First-principles data

compound; symmetry; case; functional; remark; result; experiment
Ta2O5; Cmmm; (010) surface, 13.0 Å film; HSE06@PBE; -; computed E_gap 2.85 eV; bulk Ta2O5 (phase not stated): band gap 4.2 eV (300 K)
SnSb2Se2Te2; R3m; sheet, 1 layer; rev-vdW-DF2; -; cleavage energy E_cl 0.40 J/m^2; -
SnGe₂N₄; P2₁/m; -; DFT-r2SCAN; doubtful; harmonic mean of the directional hole effective masses 5.819 mₑ; -
MnP-type PdGe; Pnma; (001) surface, 12.7 Å film; DFT-PBE; -; average DOS within approximately ±0.2 eV of the Fermi level 0.488 states/eV per atom; -
Al₂Ga₂InAs₅; R3m; -; DFT-PBE; doubtful: it includes the strain energy of another functional's geometry; formation energy per atom -0.35 eV/atom; -
In3AlGa2P3As3; P31m; neutral In-on-P antisite, 36-atom cell, from the pure elements; PET-OMat-S+D3(BJ) (machine-learned potential); -; formation enthalpy 2.26 eV; -
AlIn₂P₃; I4̄m2; -; PW91; -; computed E_gap 1.52 eV; -
La₂ZnO₄; I4/mmm; -; DFT-PBEsol; -; average volume per atom 13.6 Å3/atom; -
SnGe₅; P3m1; neutral germanium vacancy (site 5 of 5), cell size N_atoms = 24; DFT-r2SCAN; -; average DOS within approximately ±0.4 eV of the Fermi level 0.206 states/eV per atom; -
Cd2Zn3S3Se2; R3m; -; Stillinger-Weber (force field); -; lowest optical-branch frequency at the BZ center (negative for an imaginary mode) 50.03 cm-1; -
Ba3Sr; Fm-3m; (110) surface, 3.4 Å film; DFT-PBEsol; -; E_surf 0.42 J/m^2; -
nevskite (BiSe); P3̄m1; neutral selenium on the bismuth site (site 3 of 3), cell size N_atoms = 36; HSEsol; doubtful: the step to a band edge, which was taken from another method's bands, may not hold here; computed E_gap (HOMO-LUMO) 0.000 eV; -
(100)-oriented TiHfMgO₅ surface; C2/m; 10.0 Å slab; DFT-r2SCAN; -; E_vac − E_CBM 4.66 eV; -
zinc blende AlP; F4̄3m; neutral copper interstitial defect, cell size N_atoms = 54; DFT-PBEsol; -; maximum host-atom displacement 0.057 Å; -
W3NbSe2Te6; Pm; sheet, 1 layer; r2SCAN+rVV10; -; average DOS within approximately ±0.2 eV of the Fermi level 0.229 states/eV per atom; -
MgKP; Cmme; substitutional calcium on the potassium site, -4.5% biaxial strain in the (110) plane (indexed on the ordered cell), 1 in 8; DFT-PBE; doubtful; "total spin magnetic moment of the cell 0.000 μB; highest spin magnetic moment among all atomic sites 0.000 μB"; -
Li₅NaCl₄Br₂; C2/m; -; DFT (LDA); -; formation energy per atom -2.02 eV/atom; -
TaGeSi; P3212; (0001) surface, 8.9 Å film; DFT-PBEsol; -; work function φ 4.32 eV; -
(010)-oriented FeCrTe₂ surface; Imm2; 17.1 Å slab; DFT-PBE; -; work function φ 4.58 eV; -
BiPtY; R3m; substitutional zinc on the platinum site, 25% Zn doping, -1.5% biaxial strain in the (111) plane; DFT-r2SCAN; -; computed E_gap (HOMO-LUMO) 0.000 eV; -
(112̄0)-oriented Al₄CuPt surface; R3̄m; 8.2 Å slab; DFT-PBEsol; -; average DOS within approximately ±0.2 eV of the Fermi level 0.416 states/eV per atom; -
La₄S₃OTe₂; C222; -; DFT-PBEsol; doubtful: the cell and its end members may not have kept one structure; mixing energy relative to La₂O₂Te and La₂S₂Te in the I4/mmm structure 84.39 meV atom⁻¹; -
(101̄0)-oriented Zr₂CN surface; R3̄m; 3.8 Å slab; DFT-PBE; -; "average nearest-neighbor distance 2.140 Å; film thickness (nucleus to nucleus) 2.352 Å; shortest interatomic contact 2.106 Å"; -
In2PAs; Cm; under -1.5% of biaxial strain in the (10-10) plane ({211} on the underlying cubic axes); PBEsol+D3(BJ); -; computed E_gap (HOMO-LUMO) 0.049 eV; -